According to r2SCAN, substitutional Cd on the Cu site in CuInSTe (R3m) (1-in-7 replacement) has a substitution energy of -0.15 eV. At the PBEsol level, substitutional Cd on the Ga site (site 2 of 4) in Ga4N3P (P3m1) (1-in-16 replacement) shows a substitution energy of 1.01 eV. According to PBEsol, substitutional Hg on the Si site in Heusler Co2MnSi (1-in-8 replacement) has a substitution energy of 3.00 eV. At the PBEsol level, substitutional Sr on the Ba site in BaPtSi3 (I4mm) (1-in-5 replacement) shows a substitution energy of -0.09 eV. At the PBE level, substitutional Ga on the Al site in Zr2AlN MAX phase (1-in-8 replacement) shows a substitution energy of -0.20 eV. According to r2SCAN, substitutional Al on the Ge site in PdNiGeSi (Pmn21) (1-in-8 replacement) (remark: doubtful: it includes the strain energy of another functional's geometry) has a substitution energy of -0.69 eV. At the LDA level, Ge substituting for C in NbCrAlC (P63mc) (1 in 8) shows a substitution energy of 3.06 eV. At the PBE level, substitutional Hg on the Ga site in Cu2InGaO4 (P-3m1) (1-in-4 replacement) shows a substitution energy of 4.05 eV. At the PBEsol level, substitutional Zn on the Fe site in Bi2FeAlO6 (R3) (1-in-4 replacement) (remark: not the ground state) shows a substitution energy of 0.04 eV. At the PBE+D3(BJ) level, substitutional Bi on the Sn site (site 2 of 2) in MoReSn2S8 (Pmm2) (1-in-4 replacement) shows a substitution energy of 0.69 eV. According to PBEsol, substitutional P on the Ge site in Si4C3Ge (Amm2) (1-in-4 replacement) has a substitution energy of -1.50 eV. At the r2SCAN level, substitutional B on the C site (next to 1 Si) in Pt2Si3C3Sn2 (P3m1) (1-in-12 replacement) shows a substitution energy of 0.64 eV. According to PBEsol, substitutional Hf on the Sb site in a sheet of GeBiSbTe4 (1-in-4 replacement) has a substitution energy of -0.94 eV. At the LAK level, substitutional N on the O site (next to 2 Zr) in ordered Hf0.5Zr0.5O2 (P-4m2) (1-in-16 replacement) (remark: doubtful: it includes the strain energy of another functional's geometry) shows a substitution energy of 5.75 eV. At the r2SCAN level, substitutional N on the Se site in ordered InSe0.25S0.75 (Pm) (1-in-4 replacement) shows a substitution energy of 3.24 eV. According to revPBE, a substitutional vanadium atom in tungsten (W) (1-in-32 replacement) (remark: doubtful: it includes the strain energy of another functional's geometry) has a substitution energy of -0.45 eV. According to r2SCAN, substitutional Ga on the Al site (4-fold site) in Al2CTe (R3m) (1-in-32 replacement) has a substitution energy of 0.52 eV. At the PET-OMat-S (machine-learned potential) level, substitutional Al on the Zn site in ordered Mg0.75Zn0.25O (Cmmm) (1-in-4 replacement) shows a substitution energy of -0.89 eV. According to PBE, substitutional Cl on the S site in 2H-molybdenum disulphide ((0001)-oriented, in-plane biaxial strain of +3.6%, 1 of 16 sites doped) (remark: doubtful: it includes the strain energy of another functional's geometry) has a substitution energy of 1.09 eV. According to PET-OMAD-S (machine-learned potential), Zn substituting for Ga in GaAlN2 (P3m1) (1 in 9) has a substitution energy of 1.83 eV. At the PBEsol level, O substituting for N in willemite-II Si3N4 (I-43d) (1 in 16) shows a substitution energy of 0.80 eV. At the MACE-MPA-0 (machine-learned potential) level, substitutional S on the C site in TiMoC (P3m1) (1-in-9 replacement) shows a substitution energy of 1.02 eV. According to MACE-MPA-0 (machine-learned potential), substitutional Zn on the In site (site 1 of 2) in ordered In0.5Ga0.5P (R3m) (1-in-8 replacement) has a substitution energy of -0.32 eV. According to revPBE, Ca substituting for Sc in Y3ScCu4 (Im-3m) (1 in 4) (remark: doubtful: it includes the strain energy of another functional's geometry) has a substitution energy of 0.19 eV.